Computed values

TM predicts that Y2IrGa3 in P63/mmc has an electronic DOS in a window of about ±0.4 eV centered on the Fermi energy of 0.494 states/eV per atom.